First-principles data

With r2SCAN+rVV10, we obtain for the reaction N-GaMe2* + H → N-GaMe(CH2)* + H2 (hydrogen abstraction by a radical; following N-H* + GaMe3 → N-GaMe2* + CH4; the grafted Ga is bonded to one N and one NH2 of the surface) on GaN(10-10), with one NH2 on each top Ga and one H on each top N (0.99 nm² cell) a TS distance between the two H atoms that become bonded of 0.95 Å, a d(C–H) at the TS (bond cleaved) of 1.34 Å and a lower bound on the size of the imaginary frequency along the reaction coordinate at the TS of 1080 1/cm.
Calculations on an F atom (in CF; bonded to C) of reacted CF2 (split into CF (on Ga and O) and F (on Ga and Zn)) on bare amorphous InGaZnO4 (coverage 0.86 per nm²) with r2SCAN on r2SCAN+rVV10 geometries (remark: one small patch, and a learned potential made the glass; other products may be lower) yield a Q$_{Bader}$ of F (ground state) of -0.65 e.
With r2SCAN+rVV10 on rescaled r2SCAN geometries, we obtain for P trapped at a vacancy of Ti in TiSi2 (Fddd) (P next to 7 Si and 4 Ti, one Si atom moved from its own site to a site of Ti) (remark: not checked against measurements; a lower, broken-up form of the interstitial isn't counted) a ZPE-uncorrected E$_{bind}$(P_i–vacancy) with attraction taken as positive of 2.23 eV and a zero-point-corrected vacancy binding energy E$_{bind}$ of interstitial P (ZPE from r2SCAN, positive when binding is favorable) of 2.24 eV.
With DFT-HSE06, we obtain for F at an interstitial site in a stack of orthorhombic Hf$_{0.5}$Zr$_{0.5}$O$_2$ between two W(001) contacts (1.9 Å from the outermost atomic plane of the electrode at interface 1, 7.5×10¹³ cm⁻²) (remark: one site in one model; only its sign was checked against measurements) a ΔSBH for electrons (positive = increase in effective work function) of -0.04 eV.